Within DFT-r2SCAN, Zr2Ru5SiB2 (space group P4/mbm) is found to have a net moment of 0.00 μB/atom. Within DFT-r2SCAN, CdSr₂TeO₆ (space group P2₁/c) is found to have a net moment of 0.00 μB/atom. lithium manganese nitride (Li₂MnN₂) (space group Ibam) was studied in DFT-r2SCAN, where its net moment equals 0.00 μB/atom. NiRhGa intermetallic (space group C2/m) was studied in DFT-r2SCAN, where its net moment equals 0.21 μB/atom. Within DFT-r2SCAN, viitaniemiite (NaCaAlPO₅HF₂) is found to have a net moment of 0.00 μB/atom. BaAu₂ intermetallic (space group P6/mmm) was studied in r²SCAN+rVV10, where its net moment equals 0.00 μB/atom. FeCo₃Ni₃ intermetallic (space group R3m) was studied in DFT-r2SCAN, where its net moment equals 1.49 μB/atom. Sb2Si3O9 (space group P63/m) was studied in DFT-HSE06, where its net moment equals 0.00 μB/atom. Zn7PdHf8F48 (space group R-3) was studied in PBE0 (remark: the magnetic order is undecided), where its net moment equals 0.03 μB/atom. YZr3N4 (space group Pm-3m) was studied in r²SCAN+rVV10, where its net moment equals 0.00 μB/atom. Within rev-vdW-DF2, 1T-molybdenum(IV) sulfide is found to have a net moment of 0.00 μB/atom. Within r²SCAN+rVV10, NaLi2Bi (space group P-3m1) is found to have a net moment of 0.00 μB/atom. KRbTeO₄ (space group Ama2) was studied in DFT-r2SCAN, where its net moment equals 0.00 μB/atom. Within DFT-HSE06, mercury zinc oxide (HgZn₂₆O₂₇) (space group F4̄3m) is found to have a net moment of 0.00 μB/atom. hexagonal YGaO3 (space group P63cm) was studied in HSEsol, where its net moment equals 0.00 μB/atom. Within DFT-r2SCAN, Y₂Pt₃Cu intermetallic (space group R3̄m) is found to have a net moment of 0.00 μB/atom.